HSE06 on r2SCAN geometries run on a-InGaZnO4 at a low density of 5.53 g/cm³, Zn atom (bonded to 4 O; 2.45 Å from the defect) at an O vacancy holding two H (charge +2; as one H on metal and a hydroxyl; the missing O was bonded to 2 In and 1 Zn; nearest metals In at 2.1 Å, In at 2.1 Å, Zn at 2.6 Å, Zn at 3.6 Å and Zn at 3.6 Å) (remark: such values missed their lab check; a learned potential made the glass; the sign means little, as η is near 1) finished: ⁶⁷Zn quadrupole coupling C_Q (eQV_zz/h) = -21.0 MHz